compound	symmetry	case	functional	remark	result	experimental value
MgLaAgP2	P3m1	-	GGA-PBEsol	without LO-TO splitting	highest zone-center phonon frequency 315 cm-1	-
Zn2YSbO6	R3	-	r²SCAN	-	lowest optical phonon at the zone centre (negative if imaginary) 82.38 cm⁻¹; mean electronic relative permittivity 4.043; long-wavelength refractive index (mean over directions) 2.011; birefringence (extraordinary less ordinary index) -0.036	-
ZnAu2Sr2Si5	Amm2	-	vdW-DF	-	density of states within about 0.4 eV of the Fermi level 0.350 states/eV per atom	-
Ni3La2Ge	P-6m2	-	r²SCAN	-	resistivity from phonons at 300 K (in the basal plane) 31.70 μΩ cm; resistivity from phonons at 300 K (along c) 75.82 μΩ cm; electron-phonon coupling constant λ 0.280; electrons' mean free path at 300 K 5.767 nm	-
Zn6Se5Te	P3m1	-	GGA-PBEsol	without LO-TO splitting	highest zone-center phonon frequency 241 cm-1	-
As2O2Se	I4/mmm	-	BEEF-vdW	-	calculated band gap 0.00 eV	-
SnCs2Br4I2	I4/mmm	-	r²SCAN+D3(BJ)-ATM+SOC	-	volume 38.8 Å³/atom	-
NiCo	Pm-3m	-	PBEsol+DMFT	-	largest lasting moment of a d shell in the paramagnet 1.594 μB; largest instantaneous moment of a d shell 1.847 μB	-
MgO	P42/mnm	-	PBEsol0	-	calculated smallest direct gap 5.755 eV	MgO (rock salt, Fm-3m): band gap = 7.7 eV
AlGa4YAs6	P3m1	-	r²SCAN	-	volume 24.4 Å³/atom	-
Ba3SiO	Imma	-	GGA-PBEsol	-	lowest optical phonon at the zone centre (negative if imaginary) 14.56 cm⁻¹	-
CSe2	Cmce	under 6 GPa pressure	HSE06+D3	-	calculated band gap 1.62 eV	-
CuNaS	P-6m2	-	DFT-LDA	without LO-TO splitting	highest zone-center phonon frequency 306 cm-1	-
MoBr6	P-31m	under 3 GPa pressure	PET-MAD-S 1.6+D3(BJ) (machine-learned potential)	-	volume 25.4 Å³/atom	-
SrSnHgO2Br2	Cm	-	GGA-PBEsol	-	calculated band gap 2.13 eV	-
AlSe	Fm-3m	-	PET-OMAD-S (machine-learned potential)	doubtful: it includes the strain energy of another functional's geometry	energy relative to the R3m structure 199.7 meV/atom	-